Computed values

crystal	space group	system	method	substitution energy [eV]
Ti₄Zr₄N₅	P4̄m2	vanadium dopant on a Ti site (site 1 of 2), on 1 of 8 sublattice sites	GGA-PBEsol	0.98